{"compound": "(101)-oriented alpha-cristobalite SiO₂ with a silanol number of 4.9 OH/nm2 (all single silanols)", "system": "reaction O-H* + SiH3(NSi2H6) → O-SiH2(NSi2H6)* + H2 (first ligand exchange), calculated in a cell of 1.63 square nanometers", "method": "rev-vdW-DF2//r²SCAN+rVV10", "remark": "r2SCAN+rVV10 missed its lab check on barriers", "activation barrier (from the adsorbed state) [eV]": 1.48, "transition-state energy (relative to the separated reactants) [eV]": 0.95, "reverse barrier (from the adsorbed products) [eV]": 2.17}
{"compound": "Cl-terminated Si(001)-(2×1) under −1.5% in-plane strain", "system": "reaction H(g) + Cl* → HCl(g) (abstraction by a radical) at a surface Si atom, cell cross-section 2.29 nm² parallel to the surface", "method": "RPBE//r²SCAN+rVV10", "remark": "r2SCAN+rVV10 missed its lab check on barriers", "activation barrier (from the adsorbed state) [eV]": 0.22, "transition-state energy (relative to the separated reactants) [eV]": 0.26, "reverse barrier (from the adsorbed products) [eV]": 0.96, "overall barrier (largest rise from any state to a later one, desorption included) [eV]": 0.26}